First-principles data

When one impact of a neutral 25 eV He atom on bare (100) face of W (incident along the normal, on a line that passes 1.18 Å from W at the top and 1.79 Å from W at the top, slab at 0 K, depths below the host's highest atom, negative above it) is calculated with r2SCAN molecular dynamics (remark: one trajectory, not a mean), the Ek(slab) after 212.7 fs is 7.04 eV, the Ek(slab) after 255.4 fs is 8.21 eV and the Ek(slab) after 339.4 fs is 6.31 eV.
We ran rev-vdW-DF2 on O/NiSi(010) (Ni–Si-terminated surface) (axes b < a < c, 1.7 O atoms/nm², most stable site) (remark: this method missed its lab check on pure metals) and found that its adsorption energy of O relative to H2O(g) − H2(g) (negative = exothermic) is -1.16 eV.
We ran PBE0-D3(BJ)/SMD//B3LYP-D4 on aqueous Si-N bond scission in SiF3-N(SiH3)2 (a cluster representing silicon nitride) by H3PO4 in the presence of H3O⁺ (3 further explicit waters, etchant at 1 mol/L, its parts already together, associative path) (remark: this method missed its lab check; ωB97M-V's Si-N barriers are far below those from measured etch rates) and found that its overall free-energy barrier ΔG‡ (25 °C, largest climb from the reactants or any earlier minimum) is 44.9 kJ mol⁻¹ and its log10 of the Eyring rate constant per bond (s⁻¹) at 25 °C and 1 M preassociated etchant is 4.9.
When the gas-phase reaction RuCp2 + Si(NH2)(OSiH3)3 → Ru(NH2)Cp + Si(OSiH3)3(cyclo[CHCHCHCHCH]) (second reactant: a molecular model of an amino group on oxide; surface modeled: silicon oxynitride) is calculated with ωB97X-D3(BJ), the d(Ru-C) for the reacting bond of reactant 1 is 2.17 Å, the Ru–C Mayer bond order in the first reactant (reacting bond) is 2.44, the Hirshfeld charge q_Ru in reactant 1 is 0.30 e, the r(Si-N) for the reacting bond of reactant 2 is 1.70 Å, the MBO of the reacting Si–N bond in reactant 2 is 1.31 and the q_Hirshfeld(Si) at the reaction site in reactant 2 is 0.58 e.
When a shorted capacitor of wurtzite Al0.67Sc0.33N (0001) on Pt(111) and under Zr-ended ZrN(111) (8 cation planes thick, ordered alloy with zigzag chains of the rarer cation, fcc Pt and rock-salt ZrN strained to fit the film, abrupt single-domain model, polarized away from the top interface, planes counted from the interface that the polarization points away from) is calculated with r2SCAN+rVV10 (remark: not checked against measurements), the LDOS at EF (cation plane 1) is 0.060 per eV per cation, the LDOS at EF (cation plane 2) is 0.0045 per eV per cation, the LDOS at EF (cation plane 3) is 0.00068 per eV per cation, the LDOS at EF (cation plane 4) is 8.6e-05 per eV per cation, the LDOS at EF (cation plane 5) is 0.00028 per eV per cation and the LDOS at EF (cation plane 6) is 0.00064 per eV per cation.
When Se-doped AlN (P63mc, 1.39% of N sites substituted, 6.7×10²⁰ cm⁻³) (periodic array of neutral dopants, at the undoped r2SCAN lattice, site symmetry m, no spin-orbit coupling) is calculated with r²SCAN (remark: not checked against measurements), the doping-induced shift of the lowest majority-spin CBM sublevel is -1.068 eV, the spectral weight of the lowest level arising from conduction-band-edge splitting in the majority-spin channel is 12 %, the change in energy on doping of the second-lowest component of the split majority-spin conduction band edge is 0.095 eV and the spectral weight of the second-lowest level into which the conduction band edge splits, majority spin is 83 %.
We ran rev-vdW-DF2 on an ordered monolayer of the sulfonic acid C8H18O3S (R-SO3H → RSO3* + ½ H2, R = octyl) on unmodified silver (111) (4.63 molecules per nm², 1 per cell) (remark: not checked against measurements) and found that its per-molecule reaction energy ΔEr (from the uncoated surface and gaseous reactant, ΔEr < 0 favorable) is -1.39 eV, its area-normalised energy of reaction between the uncoated substrate and the vapour (negative when exothermic) is -6.5 eV/nm² and its bare-surface work function Φ0 is 4.77 eV.
We ran r²SCAN on an O atom (bonded to 2 In and 2 Zn; 3.98 Å from the defect) at interstitial H (charge -1; as H on metal; nearest metals In at 1.9 Å, In at 2.0 Å, In at 2.6 Å, In at 3.2 Å and In at 3.5 Å) in amorphous InZnO_x (In/Zn = 1/1) (remark: not checked against measurements; a learned potential made the glass; usually not the lowest form at this charge; without the cell's charged background, about 0.2 eV higher per unit of positive charge; with the core hole its sign may differ) and found that its initial-state ΔBE(O 1s) vs. the O mean in the defect-free film is 0.15 eV and its initial-state O 1s core-level binding energy shift relative to the same atom in the defect-free structure is -0.01 eV.
When a solute P atom at the coincidence boundary between the (0001) faces of Ru and Ti (one solute atom per 1.01 nm², matched at 16:13 surface cells, rotated by 13.9°, Ti strained by 2.2% and 2.2%) is calculated with PBEsol (remark: the same calculation in r2SCAN missed its lab check; an idealized interface, with no sites tried inside the Ti; a lower structure may exist; the conductor would break within itself first), the Rice-Wang embrittlement energy per solute atom, signed negative for embrittlers and positive for cohesion enhancers, solute ending up on the Ru fracture surface is -0.88 eV.
We ran PBEsol on rescaled r2SCAN geometries on a freestanding 1.24-nm-thick (111)-oriented thin film of TiSi2 (Fddd) (with a the shortest axis and c the longest, 20 atomic layers, both faces Si-terminated and cut 0.28 Å above the next Si layer, with 4.4 H atoms/nm² adsorbed in an ordered layer on the top face, 300 K, current along [1-10]) (remark: not checked against measurements; for the clean film: partly reconstructed from the ideal cut) and found that its ballistic conductance ratio G/G_clean (same crystallographic direction) is 0.704.
We ran r²SCAN on Si in solid solution in Ru2Al3 (I4/mmm) (rich limits set by the pure elements or spontaneous vacancies, ignoring other compounds) (remark: this method missed its lab check; may not be converged with the cell's size; this route is in doubt) and found that its Q (V_Ru mechanism, equilibrium, Ru-rich, from the most stable site) is 8.31 eV and its Q (V_Ru mechanism, equilibrium, Al-rich, from the most stable site) is 3.20 eV.
We ran RPBE on rescaled r2SCAN geometries on an unsupported nanowire of diameter 1.17 nm with its axis along [2-1-10], made of VSi2 (P6222) (39 atoms per repeat, as V13Si26, 300 K, current along the wire) (remark: not checked against measurements; partly reconstructed from the ideal cut) and found that its ballistic conductance for a Fermi level shift of -0.2 eV is 4.51 G₀, its ballistic conductance for a Fermi level shift of -0.1 eV is 4.02 G₀, its ballistic conductance for a Fermi level shift of +0.1 eV is 3.39 G₀ and its ballistic conductance for a Fermi level shift of +0.2 eV is 3.78 G₀.